Formula; Symmetry; Case; Theory; ⟨dNN⟩ [Å]; Slab thickness between the outermost nuclei [Å]; Separation of the closest pair of atoms [Å]
Ga2S2Te(010) surface; Cc, monoclinic; 10.4 Å thin film; HSE06; 2.299; 9.536; 2.068
Al2AsSb(010) surface; Pmc21, orthorhombic; 21.7 Å thin film; HSE06; 2.517; 19.81; 2.469
Mo4W3Ta(010) surface; Immm, orthorhombic; 4.5 Å thin film; r2SCAN; 2.584; 2.583; 2.513
Ge3SSeTe(010) surface; Cm, monoclinic; 4.0 Å thin film; PBEsol; 2.532; 2.296; 2.412